optB88-vdW//rev-vdW-DF2 gives the reaction PhEt* → cyclo[C(CHCH3)CHCHCHCHCH]* + H* on Ru(0001) (PhEt: ethylbenzene) (remark: the same calculation in rev-vdW-DF2 missed its lab check) an activation barrier from the adsorbed reactant of 0.24 eV and an energy of the transition state relative to the gas-phase reactant of -2.14 eV.
r²SCAN+rVV10//rev-vdW-DF2 gives the loss of one Br atom from adsorbed SiBr2 to the Mo(111) surface, leaving SiBr* and Br* (remark: the same calculation in rev-vdW-DF2 missed its lab check; a reactant or product has no intact minimum; further bonds break past the saddle) an activation barrier from the adsorbed reactant of 0.05 eV and an energy of the transition state relative to the gas-phase reactant of -4.11 eV.